Calculations on hexagonal SrAg<sub>4</sub>Zn (No. 187) with rMS-RPBEl yield an atomic volume of 21.3 A^3/atom.
With PET-OMat-S+D3(BJ) (machine-learned potential), we obtain for SrMgCdH6 (P312) an atomic volume of 13.2 A^3/atom.